First-principles data

the gas-phase reaction AlBrI2 → AlI2 + Br was studied in r2SCAN-D4//PBE0-D3(BJ) (remark: not checked against measurements), where its enthalpy change for the reaction at 298 K equals 390.9 kJ mol⁻¹.

the gas-phase reaction Zr(NMe2)3(OEt) → Zr(NMe2)3(OH) + C2H4 was studied in ωB97M-V//PBE0-D3(BJ) (remark: not checked against measurements), where its ΔH(298 K) of reaction equals 62.1 kJ mol⁻¹, its free energy change ΔG for the reaction at 298 K, 1 bar equals 12 kJ mol⁻¹, its free energy change ΔG for the reaction at 500 K, 1 bar equals -25 kJ mol⁻¹ and its free energy change ΔG for the reaction at 700 K, 1 bar equals -63 kJ mol⁻¹.